Computed values

In4GaN5 [I4/m] (-0.8% uniaxial strain along [100]) was studied in GGA-PBEsol, where its E(ε) − E(0) equals 0.605 meV per atom and its uniaxial stress (+ tensile, − compressive) equals -1.922 GPa.